DFT results

According to r²SCAN+rVV10, monoclinic CuAs2F8 [C2/m] has a distance to the next valence band of its spin of 0.14 eV. According to r²SCAN+U, monoclinic TiMn3Ca2Sr2O12 [Pm] has a distance to the next valence band of its spin of 0.00 eV.